Relaxed structures from a DFT study of Pt2Si (I4/mmm); in tension along [100]

They can include metastable forms, forms that only their symmetry keeps from distorting, and reference structures, such as a clean host or a free molecule. Many lattices were held, and may come from another functional.

The crystal (Pt2Si), relaxed in r2SCAN with its tensile strain held at 1% and its other strains free:
{"group": "Immm", "cell": {"a": 3.921, "b": 3.982, "c": 5.944}, "sites": [["Pt", "4i", 0, 0, 0.2491], ["Si", "2d", 0, 0.5, 0]]}

The crystal (Pt2Si), relaxed in r2SCAN with its tensile strain held at 2.5% and its other strains free:
{"group": "Immm", "cell": {"a": 3.886, "b": 4.042, "c": 5.929}, "sites": [["Pt", "4i", 0, 0, 0.2479], ["Si", "2d", 0, 0.5, 0]]}

The crystal (Pt2Si), relaxed in r2SCAN with its tensile strain held at 5% and its other strains free:
{"group": "Immm", "cell": {"a": 3.83, "b": 4.14, "c": 5.91}, "sites": [["Pt", "4i", 0, 0, 0.246], ["Si", "2d", 0, 0.5, 0]]}

The crystal (Pt2Si), relaxed in r2SCAN with its tensile strain held at 7.5% and its other strains free:
{"group": "Immm", "cell": {"a": 3.78, "b": 4.239, "c": 5.896}, "sites": [["Pt", "4i", 0, 0, 0.2445], ["Si", "2d", 0, 0.5, 0]]}

The crystal (Pt2Si), relaxed in r2SCAN with its tensile strain held at 10% and its other strains free:
{"group": "Immm", "cell": {"a": 3.736, "b": 4.337, "c": 5.877}, "sites": [["Pt", "4i", 0, 0, 0.2432], ["Si", "2d", 0, 0.5, 0]]}

The crystal (Pt2Si), relaxed in r2SCAN with its tensile strain held at 12.5% and its other strains free:
{"group": "Immm", "cell": {"a": 3.887, "b": 4.436, "c": 5.552}, "sites": [["Pt", "4j", 0, 0.5, 0.245], ["Si", "2a", 0, 0, 0]]}

The crystal (Pt2Si), relaxed in r2SCAN with its tensile strain held at 8.75% and its other strains free:
{"group": "Immm", "cell": {"a": 3.758, "b": 4.288, "c": 5.886}, "sites": [["Pt", "4i", 0, 0, 0.2438], ["Si", "2d", 0, 0.5, 0]]}

The crystal (Pt2Si), relaxed in r2SCAN with its tensile strain held at 10.63% and its other strains free:
{"group": "Immm", "cell": {"a": 3.725, "b": 4.362, "c": 5.871}, "sites": [["Pt", "4i", 0, 0, 0.2428], ["Si", "2d", 0, 0.5, 0]]}

The crystal (Pt2Si), relaxed in r2SCAN with its tensile strain held at 10.32% and its other strains free:
{"group": "Immm", "cell": {"a": 3.73, "b": 4.35, "c": 5.874}, "sites": [["Pt", "4i", 0, 0, 0.243], ["Si", "2d", 0, 0.5, 0]]}

The crystal (Pt2Si), relaxed in r2SCAN with its tensile strain held at 9.38% and its other strains free:
{"group": "Immm", "cell": {"a": 3.745, "b": 4.313, "c": 5.885}, "sites": [["Pt", "4i", 0, 0, 0.2435], ["Si", "2d", 0, 0.5, 0]]}

The crystal (Pt2Si), relaxed in r2SCAN with its tensile strain held at 9.69% and its other strains free:
{"group": "Immm", "cell": {"a": 3.753, "b": 4.325, "c": 5.858}, "sites": [["Pt", "4i", 0, 0, 0.2434], ["Si", "2d", 0, 0.5, 0]]}

The crystal (Pt2Si), relaxed in PBEsol with its tensile strain held at 1% and its other strains free:
{"group": "Immm", "cell": {"a": 3.909, "b": 3.97, "c": 5.928}, "sites": [["Pt", "4i", 0, 0, 0.2491], ["Si", "2d", 0, 0.5, 0]]}

The crystal (Pt2Si), relaxed in PBEsol with its tensile strain held at 2.5% and its other strains free:
{"group": "Immm", "cell": {"a": 3.876, "b": 4.029, "c": 5.912}, "sites": [["Pt", "4i", 0, 0, 0.2477], ["Si", "2d", 0, 0.5, 0]]}

The crystal (Pt2Si), relaxed in PBEsol with its tensile strain held at 5% and its other strains free:
{"group": "Immm", "cell": {"a": 3.819, "b": 4.127, "c": 5.894}, "sites": [["Pt", "4i", 0, 0, 0.2456], ["Si", "2d", 0, 0.5, 0]]}

The crystal (Pt2Si), relaxed in PBEsol with its tensile strain held at 7.5% and its other strains free:
{"group": "Immm", "cell": {"a": 3.768, "b": 4.225, "c": 5.877}, "sites": [["Pt", "4i", 0, 0, 0.2438], ["Si", "2d", 0, 0.5, 0]]}

The crystal (Pt2Si), relaxed in PBEsol with its tensile strain held at 10% and its other strains free:
{"group": "Immm", "cell": {"a": 3.728, "b": 4.323, "c": 5.852}, "sites": [["Pt", "4i", 0, 0, 0.2424], ["Si", "2d", 0, 0.5, 0]]}

The crystal (Pt2Si), relaxed in PBEsol with its tensile strain held at 12.5% and its other strains free:
{"group": "Immm", "cell": {"a": 3.877, "b": 4.422, "c": 5.534}, "sites": [["Pt", "4i", 0, 0, 0.2553], ["Si", "2b", 0, 0.5, 0.5]]}

The crystal (Pt2Si), relaxed in PBEsol with its tensile strain held at 9.38% and its other strains free:
{"group": "Immm", "cell": {"a": 3.74, "b": 4.299, "c": 5.856}, "sites": [["Pt", "4i", 0, 0, 0.2428], ["Si", "2d", 0, 0.5, 0]]}

The crystal (Pt2Si), relaxed in PBEsol with its tensile strain held at 9.69% and its other strains free:
{"group": "Immm", "cell": {"a": 3.735, "b": 4.311, "c": 5.85}, "sites": [["Pt", "4i", 0, 0, 0.2426], ["Si", "2d", 0, 0.5, 0]]}

The crystal (Pt2Si), relaxed in PBEsol with its tensile strain held at 9.06% and its other strains free:
{"group": "Immm", "cell": {"a": 3.744, "b": 4.286, "c": 5.86}, "sites": [["Pt", "4i", 0, 0, 0.243], ["Si", "2d", 0, 0.5, 0]]}

The crystal (Pt2Si), relaxed in PBEsol with its tensile strain held at 8.75% and its other strains free:
{"group": "Immm", "cell": {"a": 3.749, "b": 4.274, "c": 5.862}, "sites": [["Pt", "4i", 0, 0, 0.2431], ["Si", "2d", 0, 0.5, 0]]}

The crystal (Pt2Si), relaxed in RPBE with its tensile strain held at 1% and its other strains free:
{"group": "Immm", "cell": {"a": 3.966, "b": 4.029, "c": 6.035}, "sites": [["Pt", "4i", 0, 0, 0.2491], ["Si", "2d", 0, 0.5, 0]]}

The crystal (Pt2Si), relaxed in RPBE with its tensile strain held at 2.5% and its other strains free:
{"group": "Immm", "cell": {"a": 3.929, "b": 4.089, "c": 6.023}, "sites": [["Pt", "4i", 0, 0, 0.2479], ["Si", "2d", 0, 0.5, 0]]}

The crystal (Pt2Si), relaxed in RPBE with its tensile strain held at 5% and its other strains free:
{"group": "Immm", "cell": {"a": 3.872, "b": 4.189, "c": 6.005}, "sites": [["Pt", "4i", 0, 0, 0.2461], ["Si", "2d", 0, 0.5, 0]]}

The crystal (Pt2Si), relaxed in RPBE with its tensile strain held at 7.5% and its other strains free:
{"group": "Immm", "cell": {"a": 3.817, "b": 4.288, "c": 5.995}, "sites": [["Pt", "4i", 0, 0, 0.2446], ["Si", "2d", 0, 0.5, 0]]}

The crystal (Pt2Si), relaxed in RPBE with its tensile strain held at 10% and its other strains free:
{"group": "Immm", "cell": {"a": 3.764, "b": 4.388, "c": 5.992}, "sites": [["Pt", "4i", 0, 0, 0.2432], ["Si", "2d", 0, 0.5, 0]]}

The crystal (Pt2Si), relaxed in RPBE with its tensile strain held at 12.5% and its other strains free:
{"group": "Immm", "cell": {"a": 3.941, "b": 4.488, "c": 5.62}, "sites": [["Pt", "4j", 0, 0.5, 0.2453], ["Si", "2a", 0, 0, 0]]}

The crystal (Pt2Si), relaxed in RPBE with its tensile strain held at 8.75% and its other strains free:
{"group": "Immm", "cell": {"a": 3.789, "b": 4.338, "c": 5.994}, "sites": [["Pt", "4i", 0, 0, 0.2438], ["Si", "2d", 0, 0.5, 0]]}

The crystal (Pt2Si), relaxed in RPBE with its tensile strain held at 11.87% and its other strains free:
{"group": "Immm", "cell": {"a": 3.731, "b": 4.463, "c": 5.982}, "sites": [["Pt", "4i", 0, 0, 0.2421], ["Si", "2d", 0, 0.5, 0]]}

The crystal (Pt2Si), relaxed in RPBE with its tensile strain held at 11.56% and its other strains free:
{"group": "Immm", "cell": {"a": 3.735, "b": 4.45, "c": 5.985}, "sites": [["Pt", "4i", 0, 0, 0.2422], ["Si", "2d", 0, 0.5, 0]]}

The crystal (Pt2Si), relaxed in RPBE with its tensile strain held at 11.25% and its other strains free:
{"group": "Immm", "cell": {"a": 3.752, "b": 4.438, "c": 5.967}, "sites": [["Pt", "4i", 0, 0, 0.2425], ["Si", "2d", 0, 0.5, 0]]}
